Simulation summary

According to r2SCAN+SOC, neutral antisite Cu on the Sc sublattice in CuSc2Y [Cmcm, #63] (32-atom supercell) has a density of states within about 0.4 eV of the Fermi level of 1.005 states/eV per atom. According to r2SCAN+SOC, a neutral H interstitial in Nb3Pd [Pm-3n] (32-atom cell) has a density of states within about 0.4 eV of the Fermi level of 1.019 states/eV per atom. At the WC level, AlB2-type TaB2 [P6/mmm, #191] shows a density of states within about 0.4 eV of the Fermi level of 0.333 states/eV per atom. At the HISS level, Pt2ZrHfLa2 [Ibam, #72] shows a density of states within about 0.4 eV of the Fermi level of 0.701 states/eV per atom. According to hybrid DFT (HSE06), a neutral Mg vacancy (8-fold site) in Mg4Au3Ga [P4/mmm] (32-atom cell) (remark: doubtful) has a density of states within about 0.4 eV of the Fermi level of 0.246 states/eV per atom. At the DFT (LDA) level, the neutral Te vacancy in Sc2SbTe [R3m, #160] (28-atom supercell) shows a density of states within about 0.4 eV of the Fermi level of 0.694 states/eV per atom. At the AM05 level, PdAg2PtMg2 [Pm, #6] shows a density of states within about 0.4 eV of the Fermi level of 0.304 states/eV per atom. According to DFT (LDA), In at the Mn position in MnSe [P4/nmm, #129] (1/16 substitution) has a density of states within about 0.4 eV of the Fermi level of 0.454 states/eV per atom, a spin polarisation near the Fermi level of -16.16 %, a net spin moment of the cell of 5.236 μB and a largest spin moment on one atom of 4.179 μB. According to SOGGA, Tl at the Ga position in Ga2In9Mg [P4/mmm, #123] (1/4 substitution) has a density of states within about 0.4 eV of the Fermi level of 0.430 states/eV per atom. According to DFT-PBEsol, the neutral Pt vacancy (site 4 of 5) in Pt14MoNb [P4/mmm, #123] (32-atom supercell) has a density of states within about 0.4 eV of the Fermi level of 0.887 states/eV per atom. At the vdW-DF-C09 level, SnSc3CN [P-3m1, #164] (remark: doubtful) shows a density of states within about 0.4 eV of the Fermi level of 0.355 states/eV per atom. According to DFT-PBEsol, Pt substituting for Ir (site 1 of 2) in BaIr [P63/mmc] (1 in 16) has a density of states within about 0.4 eV of the Fermi level of 1.126 states/eV per atom. At the HSE12s level, P at the S position (6-fold site) in Nb3S4 [P6_3/m, #176] (1/16 substitution) shows a density of states within about 0.4 eV of the Fermi level of 0.280 states/eV per atom. At the HISS level, Al substituting for Ge (site 2 of 7) in Sn3Ge7Si6 [Cm] (1 in 14) shows a density of states within about 0.4 eV of the Fermi level of 0.077 states/eV per atom. At the DFT (r2SCAN) level, P at the Sb position in Zn2Ni9Sb [P4/mmm, #123] (1/4 substitution) shows a density of states within about 0.4 eV of the Fermi level of 0.750 states/eV per atom, a spin polarisation near the Fermi level of -46.57 %, a net spin moment of the cell of 11.99 μB and a largest spin moment on one atom of 0.534 μB. According to DFT (LDA), Si at the Ti position in AgTi2 [I4/mmm, #139] (1/18 substitution) has a density of states within about 0.4 eV of the Fermi level of 0.844 states/eV per atom. At the DFT-PBEsol level, the neutral W vacancy (site 2 of 2) in W3Ta2C5 [Amm2, #38] (30-atom supercell) shows a density of states within about 0.4 eV of the Fermi level of 0.440 states/eV per atom. At the optB88-vdW level, ordered PtS0.25Se1.75 [P3m1, #156] shows a density of states within about 0.4 eV of the Fermi level of 0.211 states/eV per atom. At the BEEF-vdW level, Ta at the Sc position (site 2 of 2) in Pd12ZrSc3 [P4/mmm, #123] (1/6 substitution) shows a density of states within about 0.4 eV of the Fermi level of 0.358 states/eV per atom. According to MS0, TaZr2HfSe8 [P2/m, #10] has a density of states within about 0.4 eV of the Fermi level of 0.296 states/eV per atom. At the hybrid DFT (HSE06) level, the neutral Ta vacancy in Pd6TaCa [P4/mmm, #123] (32-atom supercell) (remark: doubtful) shows a density of states within about 0.4 eV of the Fermi level of 0.405 states/eV per atom. According to DFT-PBEsol, Ti3TaC4 [Cmmm, #65] has a density of states within about 0.4 eV of the Fermi level of 0.246 states/eV per atom. At the DFT (r2SCAN) level, a neutral F self-interstitial in HgRbCsF6 [P3m1, #156] (27-atom supercell) (remark: doubtful: the cells may differ in a second way, such as a distortion that only some of them made, so their differences needn't come from the stated change) shows a density of states within about 0.4 eV of the Fermi level of 0.463 states/eV per atom. At the DFT (r2SCAN) level, Ir substituting for Rh in RhPt5In2 [Pbam] (1 in 4) shows a density of states within about 0.4 eV of the Fermi level of 0.732 states/eV per atom.